First-principles data

## wurtzite ZnO (P6<sub>3</sub>mc, hexagonal), copper–tin defect pair (Cu<sub>Zn</sub>–Sn<sub>Zn</sub>), charge +1, atom: Sn with 4 O at 1.95 to 2.04 Å, part of the defect
r²SCAN ΔSCF results
remark: such values missed their lab check, which had only other elements
initial-state term of ΔE<sub>B</sub>(Sn 3d) (reference: Sn on the Zn site, defect charge +2): -0.60 eV